First-principles data

formula & space group & system & functional & calculated band gap energy at the crystal face [eV] \\
\hline
monoclinic SrZnTi2O6(001) & C2/c, monoclinic & a half layer of O termination above a half layer of O, Ti, O, SrZn, O, Ti, 2 O, 2 O and Ti & DFT (r2SCAN) & 3.75 \\
wurtzite GaN(11-20) & P63mc, hexagonal & GaN termination above GaN & DFT (r2SCAN) & 2.23 \\
emplectite (BiCuS2) & - & (001) surface, S termination above Cu & r2SCAN+rVV10 & 0.72 \\
rhombohedral SrAl2O(BO3)2(01-18) & R-3c, rhombohedral & O termination above Al & DFT (r2SCAN) & 4.75 \\